r2SCAN+rVV10 gives Zn on the Pd site (next to 1 In, 6 Pd and 7 Ti) in trigonal Ti₂Pd₃In in P-3m1, trigonal (1-in-18 replacement) a substitution energy E_sub of 0.37 eV.